First-principles data

crystal, system, functional, remark, combined contribution of all boron atoms to the net spin magnetisation [electrons], combined contribution of all nitrogen atoms to the net spin magnetisation [electrons], combined contribution of all silicon atoms to the net spin magnetisation [electrons]
c-boron nitride, "Si_{B} defect, charge 0, spin 1/2, about C3v symmetry", r2SCAN on HSE06 geometries, this charge is never the stable one; the cell is far too small for this state, 0.71, 0.25, 0.04